Formula; Symmetry; Case; Method; Remark; Result
3C-SiC; -; vacant Si site (Va_Si), 3C structure, defect charge +1, spin state S = 1/2, approximate point group C_2v; PBEsol on HSE06 geometries; "a lower, rearranged state exists; the state is in doubt; may be spin-contaminated"; "summed spin population Σρ(C) 0.93 electrons; summed spin population Σρ(Si) 0.07 electrons"
β-Si3N4; P63/m; C on Si's site next to O on N's site, charge 0, spin 1/2, on the N site with 3 Si at a mean 1.73 Å, about Cs symmetry; r2SCAN on HSE06 geometries; -; "summed spin population Σρ(C) 0.65 electrons; summed spin population Σρ(N) 0.23 electrons; summed spin population Σρ(O) 0.00 electrons; summed spin population Σρ(Si) 0.12 electrons"
quartz (SiO₂); P3₂21; C replacing Si (C_Si), charge state -1, total spin 1/2, approximate point group C1; r2SCAN on HSE06 geometries; this charge is never the stable one; "summed spin population Σρ(C) 0.67 electrons; summed spin population Σρ(O) 0.29 electrons; summed spin population Σρ(Si) 0.03 electrons"
cubic diamond (C); -; vacancy–N complex (Va_C–N_C), charge q = -1, electron spin 1, symmetry ≈ C_3v; r2SCAN on HSE06 geometries; -; "summed spin population Σρ(C) 1.99 electrons; summed spin population Σρ(N) 0.01 electrons"
polar orthorhombic HfO₂; Pca2₁; C replacing O (C_O), defect charge +1, S = 1/2, O position (4 × Hf, d_avg = 2.18 Å), ~C1 point symmetry; r2SCAN on HSE06 geometries; the electron may be partly the host's own; "summed spin population Σρ(C) 0.64 electrons; summed spin population Σρ(Hf) 0.10 electrons; summed spin population Σρ(O) 0.25 electrons"
baddeleyite (ZrO₂); -; H–C complex (Hᵢ–C_O), defect charge 0, S = 1/2, O position (3 × Zr, d_avg = 2.09 Å), ~C1 point symmetry; r2SCAN on HSE06 geometries; this charge is never the stable one; "summed spin population Σρ(C) 0.68 electrons; summed spin population Σρ(H) 0.06 electrons; summed spin population Σρ(O) 0.18 electrons; summed spin population Σρ(Zr) 0.07 electrons"